Computed values

HISS run on W on Si's site near the interface of SiO2 on Si3N4, 1.2 Å into the amorphous SiO2 from interface 2, at a site bonded to 1 N + 3 O (remark: one site in one model; a metastable level in HSE06; includes a wider rearrangement of the stack; the same calculation in HSE06 missed its lab check) finished: transition level above valence band of amorphous Si3N4 (0/-1) = 4.30 eV